Sr<sub>2</sub>ScSbO<sub>6</sub> (space group C2/m), Bi incorporated on the Sb sublattice, 1 in 4 by WC (remark: doubtful: it includes the strain energy of another functional's geometry) → substitution energy 2.7 eV
2H-WS<sub>2</sub> (space group P6<sub>3</sub>/mmc), Ge incorporated on the S sublattice, 1 in 16 by rVV10 → substitution energy 3.5 eV
Ca<sub>3</sub>LaTi<sub>4</sub>O<sub>12</sub> (space group Pm), S incorporated on the O sublattice (site 4 of 8), 1 in 24 by N12 (remark: doubtful: it includes the strain energy of another functional's geometry) → substitution energy 4.5 eV
Ba<sub>4</sub>AuGa (space group P4/mmm), La incorporated on the Ba sublattice (next to 5 Ba and 4 Ga), 1 in 16 by HSE → substitution energy -0.1 eV